Calculated properties

compound & case & theory & remark & SH binding energy (positive = bound) vs. the free radical, charge state +1 before and after [eV] & binding energy (positive if bound) relative to a free SH radical (Fermi level at the VBM of 4H-SiC) [eV] \\
\hline
near-interface C dangling bond (3 × Si back bonds) with SH added, SiO2 on polar 4H-SiC faces & 1.0 Å deep in 4H-SiC, interface 2, C-face (000-1) 4H-SiC/SiO2 & DFT-HSE06 & one site in one model; the site was built around H, so may be tight; a lower structure may be missing; a nearby site is lower; a lower state of another sort isn't counted; its depth differs with its charge; not checked against measurements & 1.38 & 1.19 \\